Computed values

TaVMoIr in F-43m; DFT-HSE06; theoretical band gap: 0.00 eV
BaInSi₂Ge in Imm2; DFT-HSE06; theoretical band gap: 0.00 eV
InSiTe3 in P-31m; DFT (LDA); theoretical band gap: 0.29 eV
ZrCo₃B in Pm-3m; DFT-HSE06; theoretical band gap: 0.00 eV
LiHSe (lithium hydrogen selenide) in Cc, +0.8% strain applied along the [001] axis; MN15; theoretical band gap: 4.98 eV
CdP₂ (cadmium diphosphide) in I4₁22; evGW0@r2SCAN; theoretical band gap: 1.44 eV [expt.: CdP2 (phase not stated): band gap 1.93 eV (approximate)]
Ba₂B₂S₅ in P1; TASK; theoretical band gap: 3.67 eV
CaO₂ (calcium peroxide) in Immm; DFT-HSE06; theoretical band gap: 4.20 eV